Simulation summary

4H-silicon carbide, carbon self-interstitial, overall spin moment 2 μB when the defect charge is 0, 1 μB when it is -1, metastable arrangement when it is -1
functional: r²SCAN
remark: the spin is unsure; such values missed their lab check
lattice relaxation energy in charge state 0, starting from the relaxed structure of charge state -1: 0.32 eV
S (q = 0, from the q = -1 geometry): 3.9
effective phonon energy ħΩ in charge state 0, along the 0/-1 configuration coordinate: 73 meV
lattice relaxation energy in charge state -1, starting from the relaxed structure of charge state 0: 0.29 eV
S (q = -1, from the q = 0 geometry): 3.5
effective phonon energy ħΩ in charge state -1, along the 0/-1 configuration coordinate: 71 meV

Si (silicon), interstitial aluminum atom, μ$_{tot}$(q = +2) = 1 μB, μ$_{tot}$(q = +1) = 0 μB
functional: r²SCAN
remark: one charge would lose its carrier to a band; such values missed their lab check
lattice relaxation energy in charge state +2, starting from the relaxed structure of charge state +1: 0.01 eV
S (q = +2, from the q = +1 geometry): 0.29
effective phonon energy ħΩ in charge state +2, along the +2/+1 configuration coordinate: 33 meV
lattice relaxation energy in charge state +1, starting from the relaxed structure of charge state +2: 0.01 eV
S (q = +1, from the q = +2 geometry): 0.29
effective phonon energy ħΩ in charge state +1, along the +2/+1 configuration coordinate: 33 meV

wurtzite GaN (P63mc), Mn on Ga's site next to a vacancy of Ga, net spin 4 μB at charge +1 and 5 μB at charge 0
functional: r²SCAN
remark: the spin is unsure; a lower electronic state was found; such values missed their lab check
lattice relaxation energy in charge state +1, starting from the relaxed structure of charge state 0: 0.60 eV
S (q = +1, from the q = 0 geometry): 11
effective phonon energy ħΩ in charge state +1, along the +1/0 configuration coordinate: 50 meV
lattice relaxation energy in charge state 0, starting from the relaxed structure of charge state +1: 0.67 eV
S (q = 0, from the q = +1 geometry): 12
effective phonon energy ħΩ in charge state 0, along the +1/0 configuration coordinate: 49 meV

β-Si3N4 (P63/m), Mg on Si's site next to a vacancy of N, on the N site with 3 Si neighbours at a mean 1.74 Å, net spin 1 μB at charge -2 and 0 μB at charge -3
functional: HISS
remark: the pair isn't bound at some charges; such values missed their lab check
lattice relaxation energy in charge state -2, starting from the relaxed structure of charge state -3: 0.87 eV
S (q = -2, from the q = -3 geometry): 14
effective phonon energy ħΩ in charge state -2, along the -2/-3 configuration coordinate: 52 meV
lattice relaxation energy in charge state -3, starting from the relaxed structure of charge state -2: 0.87 eV
S (q = -3, from the q = -2 geometry): 14
effective phonon energy ħΩ in charge state -3, along the -2/-3 configuration coordinate: 54 meV

monoclinic hafnium oxide (P2$_1$/c, #14), lead substituting for hafnium, μ$_{tot}$(q = 0) = 0 μB, μ$_{tot}$(q = -1) = 1 μB
functional: HISS
remark: one charge is never the lowest (negative U); such values missed their lab check
lattice relaxation energy in charge state 0, starting from the relaxed structure of charge state -1: 1.29 eV
S (q = 0, from the q = -1 geometry): 22
effective phonon energy ħΩ in charge state 0, along the 0/-1 configuration coordinate: 54 meV
lattice relaxation energy in charge state -1, starting from the relaxed structure of charge state 0: 1.33 eV
S (q = -1, from the q = 0 geometry): 25
effective phonon energy ħΩ in charge state -1, along the 0/-1 configuration coordinate: 49 meV

InGaZnO$_4$ (IGZO) (P2/m, #10), oxygen vacancy defect complexed with lithium substituting for zinc, cation-ordered model, O sublattice site surrounded by 3 In + 1 Zn at 2.12 Å on average, spin moment 0 μB at charge +1 and 1 μB at charge 0, higher-energy local minimum at charge +1
functional: HISS
remark: one charge is never the lowest (negative U); from an extrapolated curve; such values missed their lab check
lattice relaxation energy in charge state 0, starting from the relaxed structure of charge state +1: 0.97 eV
S (q = 0, from the q = +1 geometry): 39

α-quartz silica, oxygen vacancy defect complexed with tin substituting for silicon, μ$_{tot}$(q = 0) = 0 μB, μ$_{tot}$(q = -1) = 1 μB
functional: HSE
remark: such values missed their lab check
lattice relaxation energy in charge state 0, starting from the relaxed structure of charge state -1: 1.67 eV
S (q = 0, from the q = -1 geometry): 74
effective phonon energy ħΩ in charge state 0, along the 0/-1 configuration coordinate: 19 meV
lattice relaxation energy in charge state -1, starting from the relaxed structure of charge state 0: 1.71 eV
S (q = -1, from the q = 0 geometry): 67
effective phonon energy ħΩ in charge state -1, along the 0/-1 configuration coordinate: 21 meV

β-Ga2O3 (C2/m), vacancy of O next to a vacancy of O, on the O site with 3 Ga neighbours at a mean 1.91 Å and the O site with 3 Ga neighbours at a mean 1.87 Å, net spin 1 μB at charge +3 and 0 μB at charge +2, in a metastable form at charge +3
functional: HSE
remark: one charge is never the lowest (negative U); the pair isn't bound at some charges; such values missed their lab check
lattice relaxation energy in charge state +3, starting from the relaxed structure of charge state +2: 1.21 eV
S (q = +3, from the q = +2 geometry): 50
effective phonon energy ħΩ in charge state +3, along the +3/+2 configuration coordinate: 20 meV
lattice relaxation energy in charge state +2, starting from the relaxed structure of charge state +3: 1.56 eV
S (q = +2, from the q = +3 geometry): 54
effective phonon energy ħΩ in charge state +2, along the +3/+2 configuration coordinate: 25 meV

alpha-alumina (R-3c, #167), phosphorus substituting for aluminum, μ$_{tot}$(q = -2) = 0 μB, μ$_{tot}$(q = -3) = 1 μB
functional: HSE
remark: one charge is never the lowest (negative U); from an extrapolated curve; such values missed their lab check
lattice relaxation energy in charge state -3, starting from the relaxed structure of charge state -2: 2.43 eV
S (q = -3, from the q = -2 geometry): 50

diamond-cubic Ge (Fd-3m), Ta on Ge's site, net spin 1 μB at charge 0 and 2 μB at charge -1
functional: HSE
remark: such values missed their lab check
lattice relaxation energy in charge state 0, starting from the relaxed structure of charge state -1: 0.03 eV
S (q = 0, from the q = -1 geometry): 2.0
effective phonon energy ħΩ in charge state 0, along the 0/-1 configuration coordinate: 16 meV
lattice relaxation energy in charge state -1, starting from the relaxed structure of charge state 0: 0.03 eV
S (q = -1, from the q = 0 geometry): 2.0
effective phonon energy ħΩ in charge state -1, along the 0/-1 configuration coordinate: 16 meV